{"compound": "K3AgF6", "space_group": "P21/c", "method": "HSE06 hybrid DFT", "theoretical band gap [eV]": 2.96}
{"compound": "La3Pd20Si6", "space_group": "Fm-3m", "method": "r2SCAN meta-GGA", "interband ε2 (0.5 eV)": 66, "interband ε2 (0.75 eV)": 33, "interband ε2 (1 eV)": 25, "interband ε2 (1.25 eV)": 29, "interband ε2 (1.5 eV)": 24, "interband ε2 (2 eV)": 16}
{"compound": "MgAg4Ga3", "space_group": "C2/m", "method": "r2SCAN meta-GGA", "permittivity at 633 nm (ε1)": -23, "permittivity at 633 nm (ε2)": 13}
{"compound": "Ba2Cu2GaF12", "space_group": "P-1", "method": "r2SCAN meta-GGA", "bulk modulus [GPa]": 66}